DFT results

Task: estimate the r²SCAN+rVV10 result for BaAgCuAlSe4 (#82) (wavelength: 1064, thickness: 10).
Answer: reflectance at 1064 nm 13 %, plasmonic quality −ε1/ε2 at 1064 nm 0.00, lightness L* 52, redness a* 2, yellowness b* -4 and chroma C* 5